{"formula": "Ba4SrB3N6", "sg": "Im-3m", "case": "K(Ba), 1 in 8", "xc": "OFR2", "electronic density of states near the Fermi level (within about 0.4 eV) [states/eV per atom]": 0.366}
{"formula": "Sr2Ag5Al3", "sg": "C222", "xc": "mBEEF", "electronic density of states near the Fermi level (within about 0.4 eV) [states/eV per atom]": 0.320}
{"formula": "Hf3Ta2NbC6", "sg": "P3m1", "case": "vanadium substitutional on Ta (site 1 of 2), 1 in 6", "xc": "BLYP", "electronic density of states near the Fermi level (within about 0.4 eV) [states/eV per atom]": 0.274}
{"formula": "MgAuIn", "sg": "P-62m", "xc": "r²SCAN+rVV10", "electronic density of states near the Fermi level (within about 0.4 eV) [states/eV per atom]": 0.296}
{"formula": "Zr4NbN5", "sg": "R-3m", "case": "neutral Nb(Zr) (site 1 of 2), 30-atom cell", "xc": "HSE12", "electronic density of states near the Fermi level (within about 0.4 eV) [states/eV per atom]": 0.225}
{"formula": "TiRuNiAl", "sg": "Pmmm", "xc": "DFT-r2SCAN", "electronic density of states near the Fermi level (within about 0.4 eV) [states/eV per atom]": 0.645}
{"formula": "Pd3Te2", "sg": "Cmcm", "case": "Pt(Pd) (9-fold site), 5.56% Pt", "xc": "DFT-PBEsol", "electronic density of states near the Fermi level (within about 0.4 eV) [states/eV per atom]": 0.531}
{"formula": "CaPtPdIn", "sg": "F-43m", "case": "Hf(Ca), 1 in 8", "xc": "DFT-PBEsol", "electronic density of states near the Fermi level (within about 0.4 eV) [states/eV per atom]": 0.463}